CsBeBr3 (R3m), neutral Cs vacancy defect (Vac_Cs), 35-atom supercell | hybrid DFT (HSE06) | calculated largest E_g near the Fermi energy: 5.519 eV | calculated energy gap between occupied and unoccupied states: 0.000 eV
Ba4AgIn (P4/mmm), (1 0 1) face, 7.9 Å thick layer | r2SCAN+SOC (remark: doubtful: it includes the strain energy of another functional's geometry) | surface energy: 0.39 J/m^2
Ta2MoPd (P4/mmm) | DFT (r2SCAN) | unit-cell edge length a: 3.251 Å | cell length c: 6.276 Å | calculated density: 14.12 g cm⁻³ | mean nearest-neighbour distance: 2.764 Å | smallest interatomic separation: 2.745 Å
Sc3SiN, (100) film, about 9 Å thick (on the ordered crystal's own axes) | hybrid DFT (HSE06) | mean density of states in a window of roughly ±0.2 eV centred on E_F: 0.613 states/eV per atom